[PBEsol+DMFT at 600 K with a fixed double counting, paramagnetic] ScFeGe (P-62m): DMFT-calculated electronic gap of the paramagnet = 0.0 eV, effective mass enhancement from dynamical mean-field theory = 2.62, γ per formula unit (DMFT) = 32.3 mJ/(mol K²), maximum DMFT instantaneous local moment √⟨m_z²⟩ = 2.17 Bohr magnetons, long-time μ_loc (DMFT) = 1.41 Bohr magnetons
[PBEsol+DMFT at 600 K with a fixed double counting, paramagnetic] Hf6Co8Be15 (R3m), double counting: fixed, bands: pbesol, kelvin: 600: DMFT-calculated electronic gap of the paramagnet = 0.0 eV, effective mass enhancement from dynamical mean-field theory = 1.30, γ per formula unit (DMFT) = 72.6 mJ/(mol K²), long-time μ_loc (DMFT) = 0.57 Bohr magnetons, DMFT instantaneous local magnetic moment = 1.506 Bohr magnetons
[PBEsol+DMFT at 600 K with a fixed double counting, paramagnetic] alpha-Fe6Ga5: DMFT-calculated electronic gap of the paramagnet = 0.0 eV, maximum DMFT instantaneous local moment √⟨m_z²⟩ = 2.27 Bohr magnetons, max. long-lived local moment m_z (DMFT, PM phase) = 1.75 Bohr magnetons
[r²SCAN+DMFT at 600 K with a fixed double counting, paramagnetic] Ti5Sn3O (P6_3/mcm): DMFT-calculated electronic gap of the paramagnet = 0.0 eV, effective mass enhancement from dynamical mean-field theory = 1.28, γ per formula unit (DMFT) = 16.4 mJ/(mol K²), DMFT instantaneous local magnetic moment = 1.634 Bohr magnetons, long-time μ_loc (DMFT) = 0.18 Bohr magnetons
[PBEsol+DMFT at 600 K with a fixed double counting, paramagnetic] FeCoB2 (Pmc2_1): DMFT-calculated electronic gap of the paramagnet = 0.0 eV, effective mass enhancement from dynamical mean-field theory = 1.93, γ per formula unit (DMFT) = 20.7 mJ/(mol K²), maximum DMFT instantaneous local moment √⟨m_z²⟩ = 1.84 Bohr magnetons, max. long-lived local moment m_z (DMFT, PM phase) = 0.74 Bohr magnetons
[PBEsol+DMFT at 600 K with a fixed double counting, paramagnetic] Dy4NiAl (F-43m) (remark: 4f levels left out; 4f moments left out): DMFT-calculated electronic gap of the paramagnet = 0.0 eV, effective mass enhancement from dynamical mean-field theory = 1.02, γ per formula unit (DMFT) = 13.3 mJ/(mol K²), maximum DMFT instantaneous local moment √⟨m_z²⟩ = 1.02 Bohr magnetons, max. long-lived local moment m_z (DMFT, PM phase) = 0.04 Bohr magnetons
[r²SCAN+DMFT at 600 K with no U on the anions, paramagnetic] orthorhombic SmVO3, double counting: following, kelvin: 600 (remark: 4f levels left out; 4f moments left out): DMFT-calculated electronic gap of the paramagnet = 0.0 eV, max. long-lived local moment m_z (DMFT, PM phase) = 1.84 Bohr magnetons, maximum DMFT instantaneous local moment √⟨m_z²⟩ = 2.14 Bohr magnetons
[PBEsol+DMFT at 600 K with a fixed double counting, paramagnetic] ZrTi2Ga4 (I4/mmm): DMFT-calculated electronic gap of the paramagnet = 0.0 eV, effective mass enhancement from dynamical mean-field theory = 1.20, γ per formula unit (DMFT) = 14.3 mJ/(mol K²), maximum DMFT instantaneous local moment √⟨m_z²⟩ = 1.65 Bohr magnetons, max. long-lived local moment m_z (DMFT, PM phase) = 0.30 Bohr magnetons
[PBEsol+DMFT at 600 K with a fixed double counting, paramagnetic] LuFe4Al8 (I4/mmm): DMFT-calculated electronic gap of the paramagnet = 0.0 eV, effective mass enhancement from dynamical mean-field theory = 2.60, γ per formula unit (DMFT) = 135.4 mJ/(mol K²), maximum DMFT instantaneous local moment √⟨m_z²⟩ = 1.92 Bohr magnetons, long-time μ_loc (DMFT) = 0.99 Bohr magnetons
[PBEsol+DMFT at 600 K with a fixed double counting, paramagnetic] Co3In2Sn2 (Immm): DMFT-calculated electronic gap of the paramagnet = 0.0 eV, effective mass enhancement from dynamical mean-field theory = 1.67, γ per formula unit (DMFT) = 28.4 mJ/(mol K²), DMFT instantaneous local magnetic moment = 1.387 Bohr magnetons, long-time μ_loc (DMFT) = 0.37 Bohr magnetons
[PBEsol+DMFT at 600 K with a fixed double counting, paramagnetic] Y2Ni2Ga7Ge (I4mm): DMFT-calculated electronic gap of the paramagnet = 0.0 eV, effective mass enhancement from dynamical mean-field theory = 1.05, γ per formula unit (DMFT) = 11.3 mJ/(mol K²), maximum DMFT instantaneous local moment √⟨m_z²⟩ = 0.98 Bohr magnetons, max. long-lived local moment m_z (DMFT, PM phase) = 0.03 Bohr magnetons
[r²SCAN+DMFT at 600 K with a fixed double counting, paramagnetic] Nb2Co (I4/mcm): DMFT-calculated electronic gap of the paramagnet = 0.0 eV, effective mass enhancement from dynamical mean-field theory = 1.12, γ per formula unit (DMFT) = 6.2 mJ/(mol K²), maximum DMFT instantaneous local moment √⟨m_z²⟩ = 1.72 Bohr magnetons, max. long-lived local moment m_z (DMFT, PM phase) = 0.08 Bohr magnetons